## aqueous cleavage of the Si-P bond of SiH2(OH)-PH2 (a cluster model of phosphorus-doped silicon) by OH⁻ with N(CH3)4⁺, microsolvated by 3 additional H2O, c(preassociated etchant) = 1 mol/L, associative path
LC-ωPBE-D3(BJ)/SMD//B3LYP-D4 results
remark: this method missed its lab check
relative Gibbs energy of the pre-reactive complex (25 °C, separated reactants as zero): -16.7 kJ mol⁻¹
G_rel of the Si–O bond-forming, H-transfer transition state TS1 (25 °C, zero at separated reactants): 38.7 kJ mol⁻¹
G(first intermediate, adduct) − G(separated reactants) at 25 °C: 2.3 kJ mol⁻¹
Gibbs free energy of the second intermediate (bond cleaved, new group on the central atom) relative to the separated reactants at 25 °C: -21.2 kJ mol⁻¹
TS3 free energy referenced to the free reactants (H transfer, 25 °C): -16.4 kJ mol⁻¹
G(product complex) − G(separated reactants) at 25 °C: -75.2 kJ mol⁻¹

## acid hydrolysis of the Ge–Si bond in the SiGe cluster model GeH(SiH3)2-SiH3 by aqueous H3O⁺, adduct-free direct pathway, 1 M etchant, 3 added explicit waters
r2SCAN-D4/SMD//B3LYP-D4 results
remark: this method missed its lab check
relative Gibbs energy of the pre-reactive complex (25 °C, separated reactants as zero): 36.9 kJ mol⁻¹
Gibbs free energy of the transition state (Ge–O formation, Ge–Si cleavage, 2 H transfers) relative to the separated reactants at 25 °C: 196.1 kJ mol⁻¹
G(product complex) − G(separated reactants) at 25 °C: 54.1 kJ mol⁻¹

## neutral Si–N hydrolysis of Si(OH)3-NHSi(NH2)3 (Si3N4 cluster model) in water, associative route in pure H₂O, 3 explicit waters in addition to the reactants
ωB97M-V/C-PCM//B3LYP-D4 results
remark: this method missed its lab check
relative Gibbs energy of the pre-reactive complex (25 °C, separated reactants as zero): 8.1 kJ mol⁻¹
G_rel of the Si–O bond-forming, H-transfer transition state TS1 (25 °C, zero at separated reactants): 73.8 kJ mol⁻¹
G(first intermediate, adduct) − G(separated reactants) at 25 °C: 42.7 kJ mol⁻¹
ΔG(separated reactants → TS2) at 25 °C (H transfer): 84.2 kJ mol⁻¹
ΔG of the second intermediate vs. separated reactants (adduct, 25 °C): 30.5 kJ mol⁻¹
Gibbs free energy change from the isolated reactants to transition state 3 (silicon–nitrogen bond scission) at 25 °C: 29.0 kJ mol⁻¹

## the aqueous cleavage of the Ta-O bond of TaO(OH)2-OTaO(OH)2 (a cluster model of Ta2O5) by NH2OH (by its O), 3 further explicit waters, etchant at 1 mol/L, a path on which the metal first binds the new group
r2SCAN-D4/SMD//B3LYP-D4 results
remark: this method missed its lab check; includes the metal's uptake of water; the metal may hold too few waters; forms with a further bridge, which can be much lower, were left out
relative Gibbs energy of the pre-reactive complex (25 °C, separated reactants as zero): -78.6 kJ mol⁻¹
G_rel of the Ta–O bond-forming, H-transfer transition state TS1 (25 °C, zero at separated reactants): -71.0 kJ mol⁻¹
relative Gibbs energy of intermediate 1 (bond intact, new group other than H2O on the metal center, 25 °C, separated reactants = 0): -111.8 kJ mol⁻¹
ΔG(separated reactants → TS2) at 25 °C (H transfer): -89.1 kJ mol⁻¹
Gibbs free energy change at 25 °C from the separated reactants to the second intermediate, with the bond intact and a new non-water ligand on the metal center: -85.9 kJ mol⁻¹
Gibbs free energy change from the isolated reactants to transition state 3 (tantalum–oxygen bond scission) at 25 °C: -50.6 kJ mol⁻¹

## aqueous cleavage of the Si-O bond of Si(CH3)2-O in the ring Si(CH3)2O(SiH2O)2 (a cluster model of a low-k organosilicate) by HF with H3O⁺, direct mechanism with no adduct intermediate, 3 additional explicit waters, preformed etchant complex at 1 mol/L
r2SCAN-D4/SMD//B3LYP-D4 results
remark: this method missed its lab check
relative Gibbs energy of the pre-reactive complex (25 °C, separated reactants as zero): 32.8 kJ mol⁻¹
Gibbs free energy of the transition state (Si–F formation, Si–O cleavage, 3 H transfers) relative to the separated reactants at 25 °C: 83.5 kJ mol⁻¹
G(product complex) − G(separated reactants) at 25 °C: 1.9 kJ mol⁻¹

## aqueous oxidation of the Si-H bond of SiH2(SiH3)-H (a cluster model of silicon) by H2O2 with HCl, one-step oxidation mechanism, with 3 additional explicit waters, etchant as a preformed complex at 1 M
DLPNO-CCSD(T)/CBS//B3LYP-D4 plus ωB97M-V/SMD solvation results
remark: this method missed its lab check
relative Gibbs energy of the pre-reactive complex (25 °C, separated reactants as zero): 31.8 kJ mol⁻¹
transition-state Gibbs free energy relative to separated reactants, Si-O and H-O formation, Si-H and O-O cleavage and H transfer at 25 °C: 131.4 kJ mol⁻¹
G(product complex) − G(separated reactants) at 25 °C: -413.1 kJ mol⁻¹

## aqueous cleavage of the Si-Si bond of SiF3-SiF3 (a cluster model of silicon) by water, associative route in pure H₂O, 3 explicit waters in addition to the reactants
ωB97M-V/C-PCM//B3LYP-D4 results
remark: this method missed its lab check
relative Gibbs energy of the pre-reactive complex (25 °C, separated reactants as zero): -10.3 kJ mol⁻¹
Gibbs energy of the first transition state relative to the separated reactants (2 Si-O bonds form, 25 °C): -4.0 kJ/mol
G(first intermediate, adduct) − G(separated reactants) at 25 °C: -21.7 kJ mol⁻¹
free-energy change from the separated reactants to the second transition state (Si–O bond scission accompanied by hydrogen transfer) at 25 °C: 0.1 kJ mol⁻¹
ΔG of the second intermediate vs. separated reactants (adduct, 25 °C): -11.6 kJ mol⁻¹
Gibbs free energy of the Si–Si-cleavage TS3 relative to the free reactants at 25 °C: 36.4 kJ mol⁻¹

## the aqueous cleavage of the Zr-O bond of Zr(OH)2F-OZr(OH)3 (a cluster model of ZrO2) by F⁻, 3 further explicit waters, etchant at 1 mol/L, a path on which the metal first binds the new group
ωB97M-V/C-PCM//B3LYP-D4 results
remark: this method missed its lab check; includes the metal's uptake of water; the metal may hold too few waters; forms with a further bridge, which can be much lower, were left out
relative Gibbs energy of the pre-reactive complex (25 °C, separated reactants as zero): -95.4 kJ mol⁻¹
relative Gibbs energy of TS1 (Zr-F formation, 25 °C, separated reactants taken as zero): -95.3 kJ mol⁻¹

## hydrolytic cleavage of the aluminum–phosphorus bond of the AlP model compound AlCl2(H2O)-PH2 by H2O in an aqueous medium, extra explicit H2O: 3, medium: pure water, reaction: hydrolysis
r2SCAN-D4/SMD//B3LYP-D4 results
remark: this method missed its lab check; includes the metal's uptake of water; the metal may hold too few waters
relative Gibbs energy of the pre-reactive complex (25 °C, separated reactants as zero): -15.9 kJ mol⁻¹
ΔG‡ of the first step (H transfer) measured from the separated reactants at 25 °C: 6.4 kJ mol⁻¹
free-energy change at 25 °C from the separated reactants to the intermediate with the bond unbroken and no new group besides water on the metal: -66.2 kJ mol⁻¹
Gibbs energy of the Al–P cleavage transition state (TS2) at 25 °C measured from the reactants at infinite separation: -65.2 kJ mol⁻¹
G(product complex) − G(separated reactants) at 25 °C: -93.9 kJ mol⁻¹

## Si cluster model SiH(SiH3)F-H undergoing Si-H oxidation by peroxyacetic acid in water, explicit solvation by 3 extra waters, 1 molar etchant, oxidation in more than one elementary step
ωB97M-V/SMD//B3LYP-D4 results
remark: this method missed its lab check
relative Gibbs energy of the pre-reactive complex (25 °C, separated reactants as zero): 21.0 kJ mol⁻¹
G_rel of the Si–O bond-forming, H-transfer transition state TS1 (25 °C, zero at separated reactants): 38.7 kJ mol⁻¹
G_rel of the intermediate (adduct, 25 °C, separated reactants as reference): 36.8 kJ mol⁻¹
Gibbs energy at 25 °C of the second activated complex (formation of H–O, scission of Si–H and O–O, transfer of hydrogen) taking the separated reactants as zero: 85.8 kJ mol⁻¹
G(product complex) − G(separated reactants) at 25 °C: -423.9 kJ mol⁻¹

## GeH(SiH3)2-SiH3 + NH4⁺/F⁻ (aqueous Ge–Si cleavage, SiGe cluster model), direct mechanism with no adduct intermediate, 3 additional explicit waters, preformed etchant complex at 1 mol/L
ωB97M-V/C-PCM//B3LYP-D4 results
remark: this method missed its lab check
relative Gibbs energy of the pre-reactive complex (25 °C, separated reactants as zero): 39.7 kJ mol⁻¹
Gibbs energy of the first transition state relative to the separated reactants (Ge-F forms, Ge-O forms and Ge-Si breaks, 25 °C): 177.7 kJ/mol
ΔG(INT) relative to isolated reactants (bond cleaved, new group on central atom, T = 25 °C): 172.6 kJ mol⁻¹
ΔG(separated reactants → TS2) at 25 °C (H transfer): 170.6 kJ mol⁻¹
G(product complex) − G(separated reactants) at 25 °C: 53.1 kJ mol⁻¹

## reaction in which aqueous H2O2 retains its O–O bond while splitting the Zr–N bond of a ZrF3-NH2 cluster mimicking an oxidized zirconium nitride surface, pathway with the entering group first bound to the metal, at 1 M etchant with 3 more explicit waters
ωB97M-V/SMD//B3LYP-D4 results
remark: this method missed its lab check; includes the metal's uptake of water; the metal may hold too few waters
relative Gibbs energy of the pre-reactive complex (25 °C, separated reactants as zero): -141.0 kJ mol⁻¹
relative Gibbs energy of TS1 (Zr-O formation, 25 °C, separated reactants taken as zero): -123.6 kJ mol⁻¹
relative Gibbs energy of intermediate 1 (bond intact, new group other than H2O on the metal center, 25 °C, separated reactants = 0): -127.3 kJ mol⁻¹
TS2 free energy vs. free reactants (3 H transfers, 25 °C): -107.2 kJ mol⁻¹
Gibbs free energy change at 25 °C from the separated reactants to the second intermediate, with the bond intact and a new non-water ligand on the metal center: -157.9 kJ mol⁻¹
Gibbs free energy change from the isolated reactants to transition state 3 (zirconium–nitrogen bond scission) at 25 °C: -110.4 kJ mol⁻¹